First-principles data

When RuTeSe in Fdd2 is calculated with r²SCAN shifted to the HSE06 gap, the refractive index at long wavelengths is 4.03, the electronic permittivity is 16.2, the refractive index at 589 nm is 4.94, the birefringence at long wavelengths is 0.422, the birefringence at 589 nm is 0.808 and the onset of direct absorption at 1 per μm is 1.48 eV.

When MnZn4O5 in Cm is calculated with r²SCAN+U shifted to the HSE06 gap, the refractive index at long wavelengths is 1.98, the electronic permittivity is 3.91, the refractive index at 589 nm is 2.18, the birefringence at long wavelengths is 0.013, the birefringence at 589 nm is 0.085 and the onset of direct absorption at 1 per μm is 2.00 eV.

When thallium cadmium triiodide in Pnma is calculated with r²SCAN+rVV10 shifted to the HSE06 gap, the refractive index at long wavelengths is 2.38, the electronic permittivity is 5.69, the refractive index at 589 nm is 2.54, the birefringence at long wavelengths is 0.025, the birefringence at 589 nm is 0.031 and the Abbe number is 11.

We ran r²SCAN shifted to the HSE06 gap on Ba3In2O6 in I4/mmm and found that its refractive index at long wavelengths is 1.99, its electronic permittivity is 3.97, its refractive index at 589 nm is 2.07, its birefringence at long wavelengths is 0.030, its birefringence at 589 nm is 0.044 and its onset of direct absorption at 1 per μm is 2.85 eV.

We ran r²SCAN+rVV10 shifted to the HSE06 gap on HoCs3Sb2 in Ibam and found that its refractive index at long wavelengths is 2.44, its electronic permittivity is 5.97, its refractive index at 589 nm is 3.11, its birefringence at long wavelengths is 0.095, its birefringence at 589 nm is 0.134 and its onset of direct absorption at 1 per μm is 1.78 eV.

When CoZr6Cl15 in Im-3m is calculated with r²SCAN shifted to the HSE06 gap, the refractive index at long wavelengths is 2.35, the electronic permittivity is 5.51, the refractive index at 589 nm is 3.08, the onset of direct absorption at 1 per μm is 1.85 eV, the calculated onset above band gap is 0.00 eV and the onset of direct absorption at 10 per μm is 2.07 eV.

We ran r²SCAN shifted to the HSE06 gap on AgTaP2O8 in C2/m and found that its refractive index at long wavelengths is 1.72, its electronic permittivity is 2.97, its refractive index at 589 nm is 1.75, its birefringence at long wavelengths is 0.027, its birefringence at 589 nm is 0.030 and its Abbe number is 33.

We ran r²SCAN+rVV10 shifted to the HSE06 gap on PdCu3Cl8 in C2/m and found that its refractive index at long wavelengths is 2.05, its electronic permittivity is 4.19, its refractive index at 589 nm is 2.18, its birefringence at long wavelengths is 0.539, its birefringence at 589 nm is 0.712 and its onset of direct absorption at 1 per μm is 2.93 eV.

We ran r²SCAN+U+rVV10 shifted to the HSE06 gap on VMnI4 in P2/m and found that its refractive index at long wavelengths is 2.18, its electronic permittivity is 4.74, its refractive index at 589 nm is 2.27, its birefringence at long wavelengths is 0.071, its birefringence at 589 nm is 0.087 and its Abbe number is 18.

We ran r²SCAN+rVV10 shifted to the HSE06 gap on EuCs2I2Cl2 in I4/mmm and found that its refractive index at long wavelengths is 1.69, its electronic permittivity is 2.85, its refractive index at 589 nm is 1.72, its birefringence at long wavelengths is 0.019, its birefringence at 589 nm is 0.017 and its Abbe number is 28.

When potassium germyl in Pnma is calculated with r²SCAN shifted to the HSE06 gap, the refractive index at long wavelengths is 1.91, the electronic permittivity is 3.64, the refractive index at 589 nm is 2.00, the birefringence at long wavelengths is 0.026, the birefringence at 589 nm is 0.036 and the Abbe number is 13.

When CaCs2GeBr6 in Fm-3m is calculated with r²SCAN+rVV10 shifted to the HSE06 gap, the refractive index at long wavelengths is 1.93, the electronic permittivity is 3.71, the refractive index at 589 nm is 1.99, the Abbe number is 18, the onset of direct absorption at 1 per μm is 4.06 eV and the calculated onset above band gap is 0.01 eV.

When C4H8AgNO4S2 in P21/c is calculated with r²SCAN+rVV10 shifted to the HSE06 gap, the refractive index at long wavelengths is 1.81, the electronic permittivity is 3.27, the refractive index at 589 nm is 1.84, the birefringence at long wavelengths is 0.072, the birefringence at 589 nm is 0.078 and the Abbe number is 35.

We ran r²SCAN+rVV10 shifted to the HSE06 gap on Gd4Se3S4 in C2/m and found that its refractive index at long wavelengths is 2.52, its electronic permittivity is 6.35, its refractive index at 589 nm is 2.70, its birefringence at long wavelengths is 0.070, its birefringence at 589 nm is 0.077 and its onset of direct absorption at 1 per μm is 2.93 eV.

When KSi in P-43n is calculated with r²SCAN shifted to the HSE06 gap, the refractive index at long wavelengths is 2.60, the electronic permittivity is 6.74, the refractive index at 589 nm is 3.15, the onset of direct absorption at 1 per μm is 1.85 eV, the calculated onset above band gap is 0.03 eV and the onset of direct absorption at 10 per μm is 2.49 eV.

When C28H16Br4N4 in P-1 is calculated with r²SCAN+rVV10 shifted to the HSE06 gap, the refractive index at long wavelengths is 2.06, the electronic permittivity is 4.24, the refractive index at 589 nm is 2.23, the birefringence at long wavelengths is 0.632, the birefringence at 589 nm is 0.822 and the Abbe number is 6.0.

We ran r²SCAN shifted to the HSE06 gap on Zn3Rb2GeP4 in C222 and found that its refractive index at long wavelengths is 2.79, its electronic permittivity is 7.76, its refractive index at 589 nm is 3.04, its birefringence at long wavelengths is 0.314, its birefringence at 589 nm is 0.496 and its onset of direct absorption at 1 per μm is 1.56 eV.

We ran r²SCAN+rVV10 shifted to the HSE06 gap on TmDy3Na4Se8 in R-3m and found that its refractive index at long wavelengths is 2.37, its electronic permittivity is 5.62, its refractive index at 589 nm is 2.53, its birefringence at long wavelengths is 0.133, its birefringence at 589 nm is 0.181 and its onset of direct absorption at 1 per μm is 3.58 eV.

When δ-gallium selenide in P63mc is calculated with r²SCAN+rVV10 shifted to the HSE06 gap, the refractive index at long wavelengths is 2.67, the electronic permittivity is 7.14, the refractive index at 589 nm is 2.90, the birefringence at long wavelengths is 0.052, the birefringence at 589 nm is 0.033 and the onset of direct absorption at 1 per μm is 2.12 eV. Experimentally, GaSe (phase not stated) has a refractive index of 2.75 (single crystal, at 1547 nm), an electronic permittivity of 7 (single crystal, optical dielectric constant) and a size of the birefringence of 0.376 (at 10600 nm).

We ran r²SCAN+rVV10 shifted to the HSE06 gap on C20H34N4O8Pd in P-1 and found that its refractive index at long wavelengths is 1.65, its electronic permittivity is 2.74, its refractive index at 589 nm is 1.68, its birefringence at long wavelengths is 0.099, its birefringence at 589 nm is 0.108 and its Abbe number is 43.

When Ag2NaCs3H6 in P-3m1 is calculated with r²SCAN shifted to the HSE06 gap, the refractive index at long wavelengths is 1.80, the electronic permittivity is 3.26, the refractive index at 589 nm is 1.88, the birefringence at long wavelengths is 0.029, the birefringence at 589 nm is 0.039 and the Abbe number is 13.

When PtCaH3 in C2/c is calculated with r²SCAN shifted to the HSE06 gap, the refractive index at long wavelengths is 2.87, the electronic permittivity is 8.22, the refractive index at 589 nm is 3.48, the birefringence at long wavelengths is 0.171, the birefringence at 589 nm is 0.610 and the onset of direct absorption at 1 per μm is 2.20 eV.

We ran r²SCAN+rVV10 shifted to the HSE06 gap on SnCd3Br8 in R-3m and found that its refractive index at long wavelengths is 2.08, its electronic permittivity is 4.34, its refractive index at 589 nm is 2.16, its birefringence at long wavelengths is 0.053, its birefringence at 589 nm is 0.059 and its Abbe number is 18.

When Bi5AgSr8 in I-4 is calculated with r²SCAN+rVV10 shifted to the HSE06 gap, the refractive index at long wavelengths is 3.40, the electronic permittivity is 11.5, the refractive index at 589 nm is 3.49, the birefringence at long wavelengths is 0.129, the birefringence at 589 nm is 0.517 and the onset of direct absorption at 1 per μm is 1.30 eV.

When RbK5I6 in C2/m is calculated with r²SCAN shifted to the HSE06 gap+SOC, the refractive index at long wavelengths is 1.72, the electronic permittivity is 2.96, the refractive index at 589 nm is 1.76, the birefringence at long wavelengths is 0.000, the birefringence at 589 nm is 0.000 and the Abbe number is 26.

We ran r²SCAN shifted to the HSE06 gap on Ba2CmO4 in Pbam and found that its refractive index at long wavelengths is 2.10, its electronic permittivity is 4.39, its refractive index at 589 nm is 2.08, its birefringence at long wavelengths is 0.170, its birefringence at 589 nm is 0.525 and its onset of direct absorption at 1 per μm is 1.89 eV.

When CaSr2S3 in Immm is calculated with r²SCAN+rVV10 shifted to the HSE06 gap, the refractive index at long wavelengths is 2.09, the electronic permittivity is 4.39, the refractive index at 589 nm is 2.17, the birefringence at long wavelengths is 0.002, the birefringence at 589 nm is 0.002 and the Abbe number is 19.

We ran r²SCAN+rVV10 shifted to the HSE06 gap on ZnBiO2F in P21/m and found that its refractive index at long wavelengths is 2.03, its electronic permittivity is 4.11, its refractive index at 589 nm is 2.08, its birefringence at long wavelengths is 0.122, its birefringence at 589 nm is 0.141 and its Abbe number is 25.

When VBi4Te7 in P-3m1 is calculated with r²SCAN+rVV10 shifted to the HSE06 gap, the refractive index at long wavelengths is 4.46, the electronic permittivity is 19.9, the refractive index at 589 nm is 5.86, the birefringence at long wavelengths is 0.250, the birefringence at 589 nm is 0.335 and the onset of direct absorption at 1 per μm is 1.07 eV.

We ran r²SCAN+U shifted to the HSE06 gap on MnTlF4 in C2/c and found that its refractive index at long wavelengths is 1.76, its electronic permittivity is 3.11, its refractive index at 589 nm is 1.81, its birefringence at long wavelengths is 0.022, its birefringence at 589 nm is 0.040 and its Abbe number is 22.

We ran r²SCAN shifted to the HSE06 gap on BiNpO4 in P4/mmm and found that its refractive index at long wavelengths is 3.14, its electronic permittivity is 9.86, its refractive index at 589 nm is 2.44, its birefringence at long wavelengths is 0.034, its birefringence at 589 nm is 0.233 and its onset of direct absorption at 1 per μm is 1.15 eV.

We ran r²SCAN+rVV10 shifted to the HSE06 gap on Te6O11Cl2 in Cmcm and found that its refractive index at long wavelengths is 2.22, its electronic permittivity is 4.93, its refractive index at 589 nm is 2.31, its birefringence at long wavelengths is 0.087, its birefringence at 589 nm is 0.103 and its Abbe number is 19.